Computed values

Sc4RuCu2Ga (R-3m), (10-11) surface, ending in half a plane of Ga over Sc | r²SCAN | surface energy σ 1.7 J m-2
o-Zr₃N₄, C atom occupying a N lattice site (C_{N}), equilibrated with the material's decomposition phases, lattice site 4c (0.36, 0.25, 0.48) | r2SCAN with HSE06 band edges | defect formation enthalpy with the Fermi energy at midgap 2.25 eV
TeSe (I4/mmm), (110) surface, ending in TeSe over TeSe | r2SCAN+rVV10 | electron work function 4.8 eV
Nb2CS MAX phase (P63/mmc), dilute Si solute | r²SCAN (remark: it replaces S; with a chemical potential of -2.07 eV for the replaced atom) | solution energy referenced to the solute's elemental chemical potential -0.55 eV